Simulation summary

O6 Pt2 Rh1 (C2/m) by r2SCAN+rVV10 shifted to the HSE06 gap -> static refractive index n(0) 3.36, high-frequency dielectric constant 11.3, n(589 nm) 1.94, birefringence in the long-wavelength limit 1.470, birefringence Δn at 589 nm 0.709, photon energy hν at the 1 per micron onset of direct absorption 1.33 eV
Al1 Na5 O4 (Pbca) by r2SCAN shifted to the HSE06 gap -> static refractive index n(0) 1.57, high-frequency dielectric constant 2.46, n(589 nm) 1.60, birefringence in the long-wavelength limit 0.014, birefringence Δn at 589 nm 0.015, Abbe number Vd 31